First-principles data

compound; space group; functional; result
Pt2Li3Si; I41/amd; DFT (r2SCAN); "perceptual lightness L* 80; CIELAB a* 3; CIELAB b* 10; chroma in the CIE L*a*b* colour space 11"
C9H12O4; P-1; r2SCAN+rVV10; ΔE(VB1–VB2) 0.38 eV
RuMnZr2; P4/mmm; DFT (r2SCAN); volume 18 Å³/atom
InLaB12; Fm-3m; DFT (r2SCAN); "second-order elastic constant C11 393 GPa; second-order elastic constant C12 33.4 GPa; second-order elastic constant C44 78.7 GPa"
anorpiment (arsenic trisulfide); P-1; r2SCAN+rVV10 shifted to the HSE06 gap; "threshold energy for direct absorption of 1 per micrometer 2.93 eV; calculated absorption edge offset above E_g 0.29 eV; threshold energy for direct absorption of 10 per micrometer 3.27 eV; direct-transition absorption coefficient α(589 nm) 0.00 per μm; photovoltaic efficiency limit of a 0.5 μm film from direct optical transitions 4.8 %"
CuRuNiGe; F-43m; DFT (r2SCAN); "average QTAIM charge of Ni -0.02 e; average QTAIM charge of Ru -0.39 e; average QTAIM charge of Cu 0.15 e; average QTAIM charge of Ge 0.25 e"
Sn3Pd2CoMg3; P-62m; DFT (r2SCAN); "Drude plasma frequency 3.67 eV; rms band velocity at the Fermi level 5.44 ×10⁵ m/s; ρ·λ 21.1 ×10⁻¹⁶ Ω m²; plasma frequency along the direction where it is lowest 3.43 eV; plasma frequency along the direction where it is highest 4.10 eV; ρλ along the most favorable axis 17.4 ×10⁻¹⁶ Ω m²"
Pd3CdK4O8; C2/m; DFT (r2SCAN); "Pd–O nearest-neighbor distance 2.04 Å; Cd–O nearest-neighbor distance 2.23 Å; K–O nearest-neighbor distance 2.48 Å"
Zn3AgY4; R-3m; DFT (r2SCAN); "reflectance at a wavelength of 450 nm 45 %; reflectance at a wavelength of 550 nm 46 %; reflectance at a wavelength of 633 nm 48 %; reflectance at a wavelength of 650 nm 49 %"
MnRa2As2; Ibam; r2SCAN+rVV10; "n(Mn 3d) per atom summed over filled states 5.5; occupied Mn 3d band center relative to the valence band maximum -2.77 eV; n(As 4s) per atom summed over filled states 1.8; occupied As 4s band center relative to the valence band maximum -9.54 eV; n(As 4p) per atom summed over filled states 4.8; occupied As 4p band center relative to the valence band maximum -1.55 eV"
delta-tantalum nitride; Fm-3m; DFT (r2SCAN); "imaginary part of the interband dielectric function at 0.5 eV 66; imaginary part of the interband dielectric function at 0.75 eV 18; imaginary part of the interband dielectric function at 1 eV 9.0; imaginary part of the interband dielectric function at 1.25 eV 6.2; imaginary part of the interband dielectric function at 1.5 eV 5.2; imaginary part of the interband dielectric function at 2 eV 4.5"
BiLa5Te4; I4/mmm; r2SCAN+rVV10; "imaginary part of the interband dielectric function at 3 eV 4.5; imaginary part of the interband dielectric function at 5 eV 10"
Ge5SbTe4; I4/mmm; r2SCAN+rVV10; density of states at the Fermi level with spin-orbit coupling 0.28 per eV per atom
In2BiTe3; Immm; r2SCAN+rVV10; "second-order elastic constant C44 11.4 GPa; second-order elastic constant C55 41.1 GPa; second-order elastic constant C66 10.4 GPa"
Cs2BrF; P4/nmm; r2SCAN+rVV10; CBM effective mass 0.46 m_0
K2AtCl; R-3m; r2SCAN+rVV10; "energy above the convex hull 26 meV atom⁻¹; density ρ 3.57 g cm⁻³; E_form (SOC) -1.804 eV per atom"
BaYCo4O7 (Y-114); Cc; r2SCAN+U shifted to the HSE06 gap; "long-wavelength index of refraction 2.06; high-frequency dielectric constant 4.24; index of refraction at 589 nm 2.17; Δn (long-wavelength limit) 0.042; birefringence at a wavelength of 589 nm 0.171; threshold energy for direct absorption of 1 per micrometer 1.92 eV"
panichiite (ammonium hexachlorostannate); -; r2SCAN+rVV10; CBM effective mass 0.53 m_0
Co2Sr3O6; C2/m; r2SCAN+U; "cobalt electric field gradient (V_zz) 15.6 ×10²¹ V/m²; Co-site field-gradient asymmetry parameter 0.01; magnitude of e²qQ/h at the Co site 158 MHz; Co NQR frequency ν_NQR (highest line) 33.9 MHz"
NaMn2Mo2O10H3; C2/m; r2SCAN+U; "largest local spin moment inside an integration sphere 4.23 μ_B; energy of the lowest competing magnetic order relative to the lowest altermagnetic order -2.0 meV per magnetic atom"
Cu2IrGa; P4/mmm; DFT (r2SCAN); "width of the energy range where the principal components of Re ε differ in sign 0.00 eV; absorptive part ε_2 of the interband dielectric function averaged from 800 to 2500 nm 28"
Pd5Ba2Sb; I4mm; DFT (r2SCAN); "Ba 5d partial density of states at the Fermi level per eV per Ba atom 0.18; Pd 4d partial density of states at the Fermi level per eV per Pd atom 0.40; Sb 5s partial density of states at the Fermi level per eV per Sb atom 0.011; Sb 5p partial density of states at the Fermi level per eV per Sb atom 0.85"
GaPd4La2Ge3; P-4m2; DFT (r2SCAN); "n(La 5d) per atom summed over filled states 2.1; DOS-weighted average of E − E_F over occupied La 5d states -2.43 eV; n(La 4f) per atom summed over filled states 0.2; DOS-weighted average of E − E_F over occupied La 4f states -1.96 eV; n(Pd 4d) per atom summed over filled states 9.2; DOS-weighted average of E − E_F over occupied Pd 4d states -3.58 eV"
FeCaB14; Imma; DFT (r2SCAN); VB1–VB2 splitting in the spin channel of the VBM 0.00 eV